With r2SCAN+rVV10, we obtain for Ba$_{2}$Y$_{3}$Te$_{6}$ (space group C2/m) a 11 component of the elastic stiffness tensor in Voigt notation of 68.1 GPa, a 12 component of the elastic stiffness tensor in Voigt notation of 19.1 GPa, a 13 component of the elastic stiffness tensor in Voigt notation of 26.6 GPa, a 22 component of the elastic stiffness tensor in Voigt notation of 68.0 GPa, a 23 component of the elastic stiffness tensor in Voigt notation of 26.5 GPa and a 33 component of the elastic stiffness tensor in Voigt notation of 60.3 GPa.
With r2SCAN+rVV10, we obtain for cotunnite-type stannous chloride an electric field gradient V$_{zz}$ at Sn of -8.09 ×10²¹ V/m² and an EFG asymmetry parameter η at the Sn site of 0.67.
Calculations on MnPd7As2Te2 (space group I4/mmm) with r2SCAN meta-GGA yield a DOS at the Fermi level of 0.38 per eV per atom.
With r2SCAN meta-GGA, we obtain for ScZrIrPt (space group F$\bar{4}$3m) an absorption cross section per particle volume (C$_{abs}$/V) for a small sphere immersed in water, 400 to 700 nm of 23 μm²/μm³ and an absorption cross section per particle volume (C$_{abs}$/V) for a small sphere immersed in water, 700 to 1350 nm of 4.8 μm²/μm³.
Calculations on Au8AlGe2 (space group Immm) with r2SCAN meta-GGA yield an average volume per atom of 18.1 Å3/atom.
Calculations on La$_{3}$CoIn$_{3}$Ge$_{2}$ (space group P$\bar{6}$2m) with r2SCAN meta-GGA yield a ΔE$_{f}$ of -0.68 eV atom⁻¹.
With r2SCAN+U+rVV10, we obtain for TiMnRbCl6 (space group C2/c) an electron effective mass m* of 19.00 mₑ.
Calculations on KLaAu$_{2}$Bi$_{2}$ (space group P$\bar{3}$m1) with r2SCAN+rVV10 yield a D(E$_{F}$) with spin-orbit interaction of 0.23 per eV per atom.
Calculations on K$_{2}$CaNpSe$_{4}$ (space group P2/m) with r2SCAN+rVV10 yield an electron DOS mass m$_{de}$ of 5.2 mₑ, a 300 K effective density of conduction-band states N$_{C}$ of 3e+20 cm^-3, a ΔE to next CB (same spin) of 0.00 eV, a spin splitting between the conduction band edges of 0.85 eV, a hole eff. mass of 1.4 mₑ and a DOS effective mass m*$_{DOS}$ (holes) of 1.3 mₑ.
Calculations on Sc$_{5}$Ru$_{6}$Sb (space group Immm) with r2SCAN meta-GGA yield an unscreened Drude plasma energy of 4.01 eV, a minimum unscreened ħω_p over polarizations of 3.30 eV, a lowest plasmon frequency of 12.57 eV, a fraction of incident sunlight absorbed by an opaque specimen of 45 %, a visible light transmittance of a 10 nm film of 29 % and an energy width ΔE of the hyperbolic window of 0.00 eV.
Calculations on V$_{6}$CrCo (space group Pm$\bar{3}$) with r2SCAN meta-GGA yield a ΔE$_{f}$ of -0.04 eV atom⁻¹.
Calculations on Rb2CdBr3Cl (space group Immm) with r2SCAN+rVV10 yield a mean Rb Bader volume of 29.8 Å3, a mean Cd Bader volume of 15.9 Å3, a mean Br Bader volume of 41.9 Å3 and a mean Cl Bader volume of 30.2 Å3.
Calculations on NdAsS (space group Pnma) with r2SCAN meta-GGA yield a CIELAB lightness of 71, an a* (CIELAB colour) of -3, a CIELAB b* (+ yellow, − blue) of 5 and a metric chroma C*$_{ab}$ of 6.
Calculations on CsNaTcCl$_{6}$ (space group P$\bar{3}$1c) with HSE06 hybrid DFT yield a calculated minimum vertical gap between the valence and conduction bands of 3.41 eV.
Calculations on Fr$_{2}$LiYI$_{6}$ (space group Fm$\bar{3}$m) with r2SCAN+rVV10 yield a per-atom electron population of the occupied Y(4d) states of 1.8, a per-atom electron population of the occupied I(5p) states of 5.5 and a normalized first moment of the occupied I 5p projected density of states about the VBM of -1.31 eV.
With r2SCAN meta-GGA, we obtain for CaIrIn4 (space group Cmcm) a reflectance (λ = 450 nm) of 58 %, a reflectance (λ = 550 nm) of 61 %, a reflectance (λ = 633 nm) of 61 % and a reflectance (λ = 650 nm) of 62 %.